At the r²SCAN level, a Zn atom (neighbours O at 1.86, 1.88 and 2.00 Å; nearest metal In at 2.82 Å; 4.59 Å from the defect) at an O vacancy holding one H (charge 0; as H on metal; the missing O was bonded to 1 In and 2 Ga; nearest metals Ga at 1.7 Å, Ga at 1.7 Å, Zn at 2.9 Å, In at 3.4 Å and Zn at 3.5 Å) in amorphous InGaZnO$_4$ generated with a cooling rate of 270 K/ps (remark: not checked against measurements; a learned potential made the glass; the isotropic part lacks core polarization; this form is never the stable one in HSE06) shows a contact hyperfine coupling to the Zn-67 nucleus of 91.0 MHz, a ⁶⁷Zn hyperfine coupling A$_{xx}$ (smallest-magnitude principal value) of 79.0 MHz, a ⁶⁷Zn hyperfine principal value (intermediate in magnitude) of 84.0 MHz and a principal ⁶⁷Zn HFCC (largest in magnitude) of 111 MHz.